Calculated properties

Q: What does HSE06 + Boltzmann transport with a constant mean free path give for Al7Ag2Ca3 (R-3m) (r2SCAN structure) (remark: not checked against measurements)?
A: The transverse orbital magnetoresistance Δρ/ρ (averaged over three axes, with field times mean free path at 100 T nm) is 2.9 %, the transverse orbital magnetoresistance Δρ/ρ (averaged over three axes, with field times mean free path at 1000 T nm) is 57 %, the longitudinal orbital magnetoresistance Δρ/ρ (averaged over three axes, with field times mean free path at 100 T nm) is 1.2 % and the longitudinal orbital magnetoresistance Δρ/ρ (averaged over three axes, with field times mean free path at 1000 T nm) is 20 %.

Q: What does PBEsol + Boltzmann transport with a constant mean free path give for D8m W5Si3 (r2SCAN structure) (remark: not checked against measurements)?
A: The transverse orbital magnetoresistance Δρ/ρ (averaged over three axes, with field times mean free path at 100 T nm) is 2.2 %, the transverse orbital magnetoresistance Δρ/ρ (averaged over three axes, with field times mean free path at 1000 T nm) is 57 %, the longitudinal orbital magnetoresistance Δρ/ρ (averaged over three axes, with field times mean free path at 100 T nm) is 0.82 % and the longitudinal orbital magnetoresistance Δρ/ρ (averaged over three axes, with field times mean free path at 1000 T nm) is 13 %.